DFT results

When a neutral vacancy on the aluminum sublattice in Ca3AuAl3Ge2 (P31m, no. 157) (27-atom host supercell) is calculated with r2SCAN+SOC, the electronic density of states near the Fermi level (within about 0.4 eV) is 0.253 states/eV per atom.
We ran PBEsol on a neutral vacancy on the silicon sublattice (site 11 of 15) in ordered Sn0.0625Si0.9375 (P3m1, no. 156) (64-atom host supercell) and found that its electronic density of states near the Fermi level (within about 0.4 eV) is 0.110 states/eV per atom.
When a neutral Se vacancy (site 2 of 2) in Sc4Se3S (Cmmm) (32-atom cell) is calculated with MS-B86bl, the electronic density of states near the Fermi level (within about 0.4 eV) is 0.547 states/eV per atom.
We ran BLYP on HfCu4Zn (F-43m, no. 216) and found that its electronic density of states near the Fermi level (within about 0.4 eV) is 0.300 states/eV per atom.